## V8C3N2 [C2/m]
r²SCAN results
imaginary dielectric function ε_2 (interband only) at 3 eV: 15
imaginary dielectric function ε_2 (interband only) at 5 eV: 10

## Ti5Rh6Cu [Immm]
r²SCAN results
imaginary dielectric function ε_2 (interband only) at 3 eV: 28
imaginary dielectric function ε_2 (interband only) at 5 eV: 11

## ZrTi2Co [No. 123]
r²SCAN results
imaginary dielectric function ε_2 (interband only) at 3 eV: 20
imaginary dielectric function ε_2 (interband only) at 5 eV: 8.9

## Mg3Ag6Ga2 [C2/m]
r²SCAN results
imaginary dielectric function ε_2 (interband only) at 0.5 eV: 81
imaginary dielectric function ε_2 (interband only) at 0.75 eV: 65
imaginary dielectric function ε_2 (interband only) at 1 eV: 50
imaginary dielectric function ε_2 (interband only) at 1.25 eV: 39
imaginary dielectric function ε_2 (interband only) at 1.5 eV: 31
imaginary dielectric function ε_2 (interband only) at 2 eV: 21